Computed values

| crystal | space group | case | method | remark | result |
|---|---|---|---|---|---|
| Ru self-diffusion along the coincidence interface of Ru(0001) with Ti-terminated TiN(111) | - | matched at 16:13 surface cells, rotated by 13.9°, TiN strained by 0.3% and 0.3% | PBEsol | the same calculation in r2SCAN missed its lab check; an idealized interface | energy required to form a Ru vacancy 1.83 eV; ruthenium self-interstitial formation energy 4.46 eV |
| dmap elimination, SiI₃OCH(CH₂N(CH₃)₂)(CH₃)* → dmap* + SiI₃*, on Ni/Si-terminated NiSi(010) (b < a < c axis convention) | - | dmap: 1-dimethylamino-2-propoxide | harmonic transition-state theory on rev-vdW-DF2 | this method missed its lab check on barriers; the path may rise further; it probably has a faster way to split; only an estimate, as no saddle converged | log10 of the reactive sticking coefficient at 300 °C 0.0 |
| Ga at the Si site near the SiO₂-on-GaN polar-face interfaces | - | 1.3 Å into the amorphous SiO2 from interface 2, the N face, (000-1), of GaN against SiO2, at a site bonded to 1 N + 3 O | r2SCAN | one site in one model; a metastable level in HSE06; involves a charge at which the stack's own anions bond to each other; the same calculation in HSE06 missed its lab check | +1/0 trap level above the GaN valence band edge 0.79 eV |
| Sc(Me-amd)Cp adsorbed on Sc/Si-terminated ScSi(010) (axes c < a < b) | - | Me-amd: N,N'-dimethylacetamidinate | rev-vdW-DF2 | this method missed its lab check | formation energy relative to Sc(s), CH₄(g), NH₃(g) and H₂(g) 5.13 eV |
| an O vacancy with added 2 F near the interface of amorphous HfO2 on amorphous In2O3 | - | 2.0 Å into the amorphous HfO2 from interface 1 | HSE06 | one site in one model; a lower state of another sort isn't counted; a lower structure may be missing; its depth differs with its charge; not checked against measurements | total energy gain from adding 2 free F atoms, with the Fermi level in the middle of the gap of amorphous In₂O₃ 6.30 eV; energy released on binding 2 free F atoms, for EF = E_CBM of amorphous In₂O₃ 8.33 eV |
| surface reaction CCHCHCC_ads → CCHCHC_ads + C_ads at the Al/Ru-terminated (110) surface of RuAl | - | - | RPBE//rev-vdW-DF2 | - | forward activation barrier from the adsorbed reactant 1.28 eV |
| non-crystalline GeS₂ | - | reaction Ge-S + HBr → Ge-Br + H-S of one molecule with one Ge-S bond, at one 2.27 Å bond picked as typical, with the attacked Ge bonded to 4 S, and the leaving S to 2 Ge at an angle of 82° to the bond | PBE0-D3(BJ) on r2SCAN+rVV10 geometries | not checked against measurements; a learned potential made the glass | energy of the unreacted molecule adjacent to the bond vs. the isolated molecule and guest-free glass -0.42 eV |
| vanadium(III) nitride (VN) | P6̄m2 | Rh diffusion by exchange with a vacancy, on V's site, paired with a vacancy of V | PBEsol on r2SCAN geometries | the same calculation in r2SCAN missed its lab check | activation energy of diffusion at a fixed vacancy concentration 2.38 eV |